With ωB97M-V/SMD//B3LYP-D4, we obtain for the second transition state in the aqueous cleavage of the Ge-Ge bond of Ge(SiH3)2(OH)-GeH3 (a cluster model of SiGe) by OH⁻ (3 further explicit waters, etchant at 1 mol/L, associative path; at this point: Ge-Ge breaks) a bond order (Wiberg) of the Ge–Ge linkage to the departing fragment of 0.45, an IAO charge on the central Ge atom of 0.73 e and a q_IAO(leaving Ge) of -0.18 e.

Calculations on the second transition state in the aqueous oxidation of the Ge-Ge bond of GeHF2-GeH3 (a cluster model of germanium) by peracetic acid (3 further explicit waters, etchant at 1 mol/L, multistep oxidation; at this point: 2 Ge-O bonds form, Ge-Ge breaks and O-O breaks) with ωB97M-V/SMD//B3LYP-D4 yield a bond order (Wiberg) of the Ge–Ge linkage to the departing fragment of 0.67, an IAO charge on the central Ge atom of 1.22 e and a q_IAO(leaving Ge) of 0.27 e.

With ωB97M-V/SMD//B3LYP-D4, we obtain for the first intermediate in the aqueous cleavage of the Ge-Ge bond of GeHF2-GeH3 (a cluster model of germanium) by F⁻ (3 further explicit waters, etchant at 1 mol/L, associative path; at this point: adduct) a bond order (Wiberg) of the Ge–Ge linkage to the departing fragment of 0.94, an IAO charge on the central Ge atom of 1.15 e and a q_IAO(leaving Ge) of 0.25 e.

With ωB97M-V/SMD//B3LYP-D4, we obtain for the intermediate in the aqueous cleavage of the Ge-Ge bond of Ge(GeH3)3-GeH3 (a cluster model of germanium) by HF2⁻ (3 further explicit waters, etchant at 1 mol/L, direct path with no adduct; at this point: with the bond broken and a new group on the center) a bond order (Wiberg) of the Ge–Ge linkage to the departing fragment of 0.08, an IAO charge on the central Ge atom of 0.40 e, a q_IAO(leaving Ge) of -0.32 e and a bond order (Wiberg) of the new Ge–F linkage of 0.44.